Formula, Symmetry, Case, Method, Remark, Result
germanium (Ge), P63/mmc, "substitutional Tl on the Ge site at the I3 (T2) (0001) stacking fault, in the q = -1 charge state", r²SCAN (VASP), not checked against measurements, "segregation energy (on the site nearest the fault plane, negative if bound) -0.006 eV"
C on Se's site in free-standing monolayer 2H-WSe2, -, -, r²SCAN+rVV10, not checked against measurements, formation energy when neutral (from graphite and solid Se) 3.11 eV
hcp Ru(0001) / L12 Al3Zr(111) junction, -, "stack order bottom → top, 13:3 coincidence-lattice match, strained by at most 1.3%, twist angle 16° between consecutive crystals' close-packed rows", r²SCAN, an idealized interface, interlayer spacing (between the lower Ru and the upper Al3Zr) 2.25 Å; shortest Ru-Al distance (between the lower Ru and the upper Al3Zr) 2.44 Å; shortest Ru-Zr distance (between the lower Ru and the upper Al3Zr) 2.64 Å
hafnium oxide (HfO2), P42/nmc, hydrogen substitutional on oxygen (H(O)), DD-RSH-CAM, the carriers may be the host's own; a further charge may be stable; this method missed its lab check, highest stable charge 3 e; lowest stable charge 1 e
Si, Fd-3m, "in uniaxial strain normal to (111), lateral lattice held", RPBE, not checked against measurements, ideal strength in uniaxial strain (first peak of the true stress) 18.0 GPa; engineering tensile strain at the peak stress 18 %
melt-quenched amorphous InGaZnO4 (quench rate 3 K/ps), -, "In atom (bonded to 5 O; to 6 O without the defect; 2.15 Å from the defect) at an O vacancy (charge 0; the missing O was bonded to 1 In, 1 Ga and 2 Zn; nearest metals Ga at 1.5 Å, Zn at 1.5 Å, In at 2.2 Å, Zn at 2.5 Å and Zn at 3.6 Å)", HSE06 on r²SCAN geometries, "such values missed their lab check, which had only other elements; a learned potential made the glass", quadrupole coupling C_Q of ¹¹⁵In 131 MHz
gas-phase EI fragmentation TiClBr + e⁻ → [TiCl]⁺ + Br + 2e⁻, -, -, PBE0-D3(BJ)//ωB97X-D3(BJ), not checked against measurements, thermochemical threshold energy at 0 K 11.36 eV
monoclinic ZrO2(-111) with a bridging hydroxyl coverage of 4.5 OH/nm², -, "reaction O-H* + SiH(NMe2)3 → O-SiH(NMe2)2* + HNMe2 (first ligand exchange), slab model with a 1.33 nm² lateral cell", RPBE//r²SCAN+rVV10, r2SCAN+rVV10 missed its lab check on barriers; a more strongly bound state lies off this path, activation barrier (from the adsorbed state) 1.00 eV
H2O/a-SiO2 with 4.1 surface OH groups per nm², -, associative (non-dissociative) adsorption at 0.69 nm⁻², r²SCAN+rVV10, "one small patch, and a learned potential made the glass; the surface is metastable, as it has a lower form", net Bader charge on the adsorbate 0.03 e; vacuum level shift on adsorption 0.25 eV
formation of SiH3(OH) and Si(OH)3(CH2Cl) from H2O and Si(OH)2(CH2Cl)(OSiH3) in aqueous solution, -, "1 M in pure H2O, no dissociation, no explicit solvent waters", ωB97M-V/SMD//B3LYP-D4, checked against only a few measurements, Gibbs energy of reaction at 25 °C 7.2 kJ/mol; electronic energy of reaction 21.0 kJ/mol
reaction Al(iPr-amd)Cl* → Al(iPr-amd)* + Cl* on Al/Ni-terminated NiAl(110), -, "iPr-amd: N,N'-diisopropylacetamidinate", RPBE//rev-vdW-DF2, the top lies below the separated reactants or products, activation barrier from the adsorbed reactant 0.33 eV
the gas-phase dissociative ionization e⁻ + SnFCl3 → SnCl3 + F⁺ + 2 e⁻, -, -, ωB97M-V//ωB97X-D3(BJ), not checked against measurements, thermochemical threshold energy at 0 K 22.03 eV
"3.0×10²¹ cm⁻³ Sb-doped SiC (polytype 4H, P63mc, C-site dopant fraction 6.25%)", -, "periodically repeated neutral dopants, h site coordinated by 4 Si, r2SCAN lattice constants of the pristine host, site symmetry 3m, no SOC", TASK on r²SCAN geometries, "not checked against measurements; another form is close in energy, and other methods may prefer it; the valence band edge is ill-defined", computed mean energy of the lowest minority-spin impurity band in the gap (above the valence band edge) 0.28 eV; computed bottom of the lowest minority-spin impurity band in the gap (above the valence band edge) -0.19 eV; computed top of the lowest minority-spin impurity band in the gap (above the valence band edge) 1.40 eV; filling of the lowest minority-spin impurity band in the gap 100 %; share on Sb of the lowest minority-spin impurity band in the gap 36 %; share on Sb's neighbors of the lowest minority-spin impurity band in the gap 16 %
Al/F co-substituted rutile TiO2 (1 Ti-site Al and 1 O-site F per 8 f.u.), -, "(110) film with in-plane lattice fixed to MoO2, most favorable arrangement found, P1 symmetry, a ≤ b in the ideal rutile frame, one domain, fixed-cell response at 0 K", LDA, "the same calculation in r2SCAN+rVV10 missed its lab check; the cell is polar, so this may be a frozen ferroelectric's response; undoped rutile TiO2 comes out much too soft", "permittivity between fields of ±1 MV/cm (normal to the film) 44.8; polarization induced by 1 MV/cm (normal to the film, in the stiffer sense) 3.79 μC/cm²; energy density stored at 1 MV/cm (normal to the film, in the stiffer sense) 1.87 J/cm³"
gas-phase dissociation Nb(vinyl)F4⁻ → NbF4⁻ + C2H3, -, -, ωB97M-V//ωB97X-D3(BJ), not checked against measurements, dissociation energy at 0 K 2.85 eV
gas-phase dissociative electron attachment e⁻ + MgCp(SH) → MgCp⁻ + SH, -, -, B2GP-PLYP-D3(BJ)//ωB97X-D3(BJ), not checked against measurements, thermochemical threshold energy at 0 K 2.66 eV